DFT results

* orthorhombic GeAsSe (Pnna), chlorine at an interstitial site (Cl_i): DD-RSH-CAM (remark: this charge state isn't settled) nearest-neighbor Cl-Ge distance (charge state -3) 2.77 Å